Simulation summary

Compound & Symmetry & Theory & Result \\
\hline
Al5O6(AsO4) & P2/m & DFT (r2SCAN) & ρ 3.43 g cm⁻³; energy above the convex hull of competing phases 50 meV atom⁻¹; atomisation energy per atom 5.91 eV/atom \\
Ni₁₆CoSi₇O₃₂ & Cm & r2SCAN+U & ρ 4.97 g cm⁻³; energy above the convex hull of competing phases 18 meV atom⁻¹ \\
cesium barium gold antimonide (CsBaAu₂Sb₂) & P3̄m1 & r2SCAN+rVV10 & ρ 7.44 g cm⁻³; energy above the convex hull of competing phases 33 meV atom⁻¹; atomisation energy per atom 3.46 eV/atom; D(EF) 0.23 per eV per atom \\
CsCu₃Co₄Ge₂O₁₂ & Amm2 & r2SCAN+U & ρ 5.53 g cm⁻³; energy above the convex hull of competing phases 6 meV atom⁻¹ \\
lutetium niobium tungsten oxide (Lu₃Nb₂WO₁₂) & P1̄ & DFT (r2SCAN) & ρ 8.22 g cm⁻³; energy above the convex hull of competing phases 51 meV atom⁻¹; atomisation energy per atom 7.00 eV/atom \\
palladium rhenium nitride (PdReN₂) & P6̄m2 & DFT (r2SCAN) & ρ 11.96 g cm⁻³; energy above the convex hull of competing phases -122 meV atom⁻¹; atomisation energy per atom 5.47 eV/atom; D(EF) 0.19 per eV per atom \\
Ni3InC & Pm-3m & DFT (r2SCAN) & ρ 8.90 g cm⁻³; energy above the convex hull of competing phases 48 meV atom⁻¹; atomisation energy per atom 4.84 eV/atom; D(EF) 0.42 per eV per atom \\
lanthanum osmium iridium silicide (La₁₀Os₇Ir₃Si₁₀) & Pmm2 & DFT (r2SCAN) & ρ 9.17 g cm⁻³; energy above the convex hull of competing phases 10 meV atom⁻¹; atomisation energy per atom 6.29 eV/atom; D(EF) 0.58 per eV per atom \\